Task: estimate the GGA-PBEsol result for LiCuZnHfS4 (space group P222, orthorhombic).
Answer: mean electron mass 0.50 m_e

Q: What does LDA give for Fr2AsOF5 (space group I4mm, tetragonal) (ε_[110] = -1.6%, uniaxial)?
A: The mean electron mass is 0.64 m_e.

Q: What does GLLB-SC give for BeCd4Se5 (space group I-4, tetragonal)?
A: The mean electron mass is 0.13 m_e.

Task: estimate the PBEsol+D3(BJ) result for Li5PO (space group P4/mmm, tetragonal).
Answer: mean electron mass 0.45 m_e

Q: What does r²SCAN give for MoSeTe (space group Cm, monoclinic) ((100) plane strained biaxially by -1.5%) (remark: doubtful)?
A: The mean electron mass is 0.54 m_e.

Q: What does EV93 give for SnPt2S3Se3 (space group P3m1, trigonal) ((0001)-plane biaxial strain: -2.4%, cell clamped out of plane) (remark: doubtful)?
A: The mean electron mass is 0.53 m_e.

Q: What does r²SCAN give for InGaO3 (space group P61) (-2% uniaxial strain along [0001])?
A: The mean electron mass is 0.33 m_e.

Task: estimate the GGA-PBEsol result for lanthanum tantalate (LaTaO4) (space group I4_1/a, tetragonal).
Answer: mean electron mass 2.01 m_e

Q: What does r²SCAN give for InGaSc5Sb7 (space group R3m)?
A: The mean electron mass is 0.09 m_e.

Task: estimate the AM05 result for NaO2I (space group C2/c, monoclinic).
Answer: mean electron mass 0.55 m_e

Task: estimate the GGA-PBEsol result for Rb3TaTe4 (space group I-43m, cubic).
Answer: mean electron mass 0.77 m_e

Task: estimate the r²SCAN result for CsHTe (space group P2_1/m, monoclinic) (remark: doubtful).
Answer: mean electron mass 0.69 m_e